When Ti<sub>Mo</sub> in Chevrel-phase Mo<sub>3</sub>Se<sub>4</sub> (on 1 of 12 sublattice sites) is calculated with GGA-PBEsol, the ΔE<sub>sub</sub> is -1.2 eV.

We ran r²SCAN+D4 on N<sub>O</sub> (site 3 of 3) in BaI<sub>2</sub>O<sub>6</sub> (space group C2/c) (on 1 of 24 sublattice sites) and found that its ΔE<sub>sub</sub> is 4.8 eV.

We ran r²SCAN+SOC on Sb<sub>Te</sub> in Ba<sub>2</sub>GeTe<sub>2</sub>F<sub>2</sub> (space group P-4m2) (on 1 of 8 sublattice sites) (remark: doubtful: it includes the strain energy of another functional's geometry) and found that its ΔE<sub>sub</sub> is 1.3 eV.

We ran HSE on Sn<sub>Si</sub> (site 2 of 2) in HfSiC<sub>2</sub> (space group P6<sub>3</sub>mc) (on 1 of 12 sublattice sites) (remark: doubtful: it includes the strain energy of another functional's geometry) and found that its ΔE<sub>sub</sub> is 1.2 eV.

When As<sub>Se</sub> in CsHg<sub>2</sub>InSe<sub>4</sub> (space group I222) (on 1 of 16 sublattice sites) is calculated with MACE-MPA-0 (machine-learned potential), the ΔE<sub>sub</sub> is 1.4 eV.

We ran PET-OMAD-S (machine-learned potential) on Cl<sub>Te</sub> in PbTe (space group Cmcm) (on 1 of 16 sublattice sites) and found that its ΔE<sub>sub</sub> is -0.8 eV.

When Sn<sub>Si</sub> in Sr<sub>3</sub>SiO (space group Pnma) (on 1 of 8 sublattice sites) is calculated with PET-OMat-S (machine-learned potential), the ΔE<sub>sub</sub> is -0.8 eV.

We ran GGA-PBEsol on Si<sub>Ga</sub> in W<sub>2</sub>Rh<sub>9</sub>Ga (space group P4/mmm) (on 1 of 4 sublattice sites) and found that its ΔE<sub>sub</sub> is -0.4 eV.

We ran vdW-DF-cx on Si substituting for P (site 2 of 2) in B2PSb (space group R3m) (1 in 18) (remark: doubtful: it includes the strain energy of another functional's geometry) and found that its ΔE<sub>sub</sub> is 0.3 eV.

When Sb<sub>Pd</sub> in PdF<sub>2</sub> (space group Pa-3) (on 1 of 8 sublattice sites) is calculated with r²SCAN+rVV10 (remark: doubtful: it includes the strain energy of another functional's geometry), the ΔE<sub>sub</sub> is -2.9 eV.

We ran HSE on Pb<sub>In</sub> in SrNi<sub>4</sub>In<sub>2</sub> (space group I4/mcm) (on 1 of 8 sublattice sites) (remark: doubtful: it includes the strain energy of another functional's geometry) and found that its ΔE<sub>sub</sub> is 0.3 eV.

We ran HSE on N substituting for S (5-fold site) in RhCo8S8 (space group I4/mmm) (1 in 16) (remark: doubtful: this method may have relaxed the cell to another structure than the given one) and found that its ΔE<sub>sub</sub> is 2.8 eV.